With MEAM (force field), we obtain for FeMnNi (Fmm2) a cell volume per atom of 11.8 A^3/atom.

Calculations on ilmenite-type LiAsO3 (R-3) (-1.6% biaxial strain in the (0001) plane) with PBEsol yield a lowest q = 0 optical phonon frequency ν_opt (minus sign if imaginary) of 202.6 1/cm, a mean high-frequency relative permittivity of 3.562, a static refractive index n(0) averaged over directions of 1.887 and a linear birefringence (e-ray index minus o-ray index) of -0.205.

Calculations on Al3P2As (I-4m2) with PBE+D4 yield a cell volume per atom of 21.1 A^3/atom.

With revPBE, we obtain for InGaAs2 (Aem2, no. 39) (-1.5% uniaxial strain along [001]) an elastic strain energy of 0.918 meV atom⁻¹ and a uniaxial stress (tension positive) of -0.715 GPa.